Formula	System	Method	Remark	Result
adsorbate-free Al(111)	surface Al atom (bonded to 6 Al, and to Cl and Ti of the adsorbate; 0.3 Å above the adsorbate-free surface's top heavy atom; one of 2 alike) beside intact adsorbed TiCl4, surface coverage 0.91 nm⁻²	PBEsol ΔSCF on r2SCAN+rVV10 geometries	its lab check passed, but had no case like this	binding energy of the Al 2p3/2 photoemission line (zero at the Fermi level, calibrated using one measured line) 73.12 eV; ΔE_B(Al 2p3/2) relative to the substrate line 0.48 eV
amorphous Al₂O₃ bearing 7.2 fluorine atoms per square nanometer	surface Al atom (bonded to F and 4 O; 2.0 Å below the surface's top heavy atom)	PBEsol ΔSCF on r2SCAN+rVV10 geometries	its lab check passed, but had no case like this; one small patch, and a learned potential made the glass; the surface is metastable, as it has a lower form; its calibration, in a metal, may not carry over	Al 2p3/2 ionization potential (IP, relative to vacuum, aligned to one experimental line) 81.80 eV
bare AlN(10-10)	surface Al atom (bonded to 3 N, and to F of the adsorbate; 0.1 Å above the adsorbate-free surface's top heavy atom; one of 2 alike) beside reacted NF3 (split into N (on N) and 3 × F (on Al)), coverage 1.08 per nm²	PBEsol ΔSCF on r2SCAN+rVV10 geometries	its lab check passed, but had no case like this; its calibration, in a metal, may not carry over; other products may be lower	binding energy E_b of the aluminum 2p3/2 level with respect to the vacuum level of the surface without adsorbates (calibrated to one measured line) 78.08 eV
NiAl(110) (clean surface)	surface Al atom (bonded to 6 Ni and 4 Al, and to N of the adsorbate; level with the adsorbate-free surface's top heavy atom) beside intact adsorbed Co(CO)3(NO), surface coverage 1.08 nm⁻²	PBEsol ΔSCF on r2SCAN+rVV10 geometries	its lab check passed, but had no case like this; its calibration, in a metal, may not carry over	binding energy of the Al 2p3/2 photoemission line (zero at the Fermi level, calibrated using one measured line) 72.46 eV